Compound, System, Theory, Remark, Result
clean W(100), "one impact of a neutral 15 eV He atom, 0° off-normal, 0 K slab, initial line of flight 1.08 Å from W in the top layer and 1.44 Å from W at z = 1.5 Å, depth z positive into the slab from the outermost host atom", r2SCAN molecular dynamics, "one trajectory, not a mean", E_kin of the slab at 16.4 fs 0.23 eV; E_kin of the slab at 19.9 fs 0.41 eV; E_kin of the slab at 28.6 fs 1.53 eV; E_kin of the slab at 32.7 fs 2.25 eV; E_kin of the slab at 41.2 fs 2.17 eV; E_kin of the slab at 46.5 fs 1.97 eV
bare (100) face of Si with tilted dimers in p(2×2) periodicity, "one impact of a neutral 50 eV Ar atom, 0° off normal, aimed 0.1 Å from the uppermost Si, initial line of flight 0.10 Å from top Si and 1.82 Å from Si at depth 1.4 Å, T_sub = 0 K, depth w.r.t. the uppermost host atom (+ below, − above)", r2SCAN molecular dynamics, "one trajectory, not a mean", E_kin of the slab at 33.1 fs 43.82 eV; E_kin of the slab at 65.4 fs 34.11 eV; E_kin of the slab at 148.3 fs 8.70 eV; E_kin of the slab at 226.3 fs 7.05 eV; E_kin of the slab at 283.3 fs 7.43 eV; E_kin of the slab at 337.3 fs 5.76 eV